Simulation summary

According to r²SCAN, orthorhombic Mn₂Pd₅Al in Pbam has a shear modulus of 62 GPa and a Young's modulus of 164 GPa.
According to r2SCAN+rVV10, cubic LiIn₅Se₈ in F-43m has a formation energy of -0.78 eV/atom.